Calculated properties

| Formula | Symmetry | Functional | Computed VBM–CBM gap [eV] | experiment |
|---|---|---|---|---|
| Mn5CoGe2 | Amm2, #38 | r2SCAN meta-GGA | 0.0 | - |
| RbKAgO(NO3) | Pca21, #29 | HSE06 hybrid DFT | 2.2 | - |
| Au3BO4 | C2 | r2SCAN meta-GGA | 0.1 | - |
| SrZnSn5 | Cc, #9 | r2SCAN meta-GGA | 0.2 | - |
| Hf2MoO5 | P-1, #2 | HSE06 hybrid DFT | 2.5 | - |
| Sc2WN4 | P2/c, #13 | r2SCAN meta-GGA | 1.1 | - |
| ZnGaTe2I | C2221, #20 | r²SCAN+rVV10 | 1.4 | - |
| Mn3TiTe4 | P-43m, #215 | r2SCAN meta-GGA | 0.6 | - |
| Ba3Cu2O5 | Immm, #71 | r2SCAN meta-GGA | 0.9 | - |
| Au3VO4 | P-3m1 | DD-r²SCANH with spin-orbit coupling | 1.6 | - |
| Na2Li2NiCo2W2O11 | C2, #5 | r²SCAN+U | 2.3 | - |
| Au2TiSi | P4/nmm, #129 | r2SCAN meta-GGA | 0.0 | - |
| YAuTeS | P3m1, #156 | HSE06 hybrid DFT | 1.7 | - |
| Co2RhSb3 | P63/mmc, #194 | r²SCAN+rVV10 | 0.0 | - |
| SrLa2MnAl2O9 | I4/mmm, #139 | HSE06 hybrid DFT | 3.5 | - |
| MgSO4·5H2O | P-1, #2 | HSE06 hybrid DFT | 7.4 | - |
| BaAg2SiS4 | I-42m | G0W0 with spin-orbit coupling | 2.2 | band gap 2.2 eV (tetragonal) |
| IrV2O6 | P321, #150 | r2SCAN meta-GGA | 0.0 | - |
| CaMnO2 | C2/c, #15 | r²SCAN+U | 3.0 | - |
| botallackite (copper oxychloride) | - | HSE06 hybrid DFT | 3.5 | - |
| anti-bixbyite magnesium arsenide | - | DD-RSH-CAM with spin-orbit coupling | 2.2 | band gap 2.6 eV (cubic) |
| AuSn2SiAs3 | Pbam, #55 | r²SCAN+rVV10 | 0.0 | - |
| Zn2FeScO5 | P-3m1, #164 | r²SCAN+U | 1.9 | - |
| Ga2SiS5 | Cmc21, #36 | r²SCAN+rVV10 | 2.6 | - |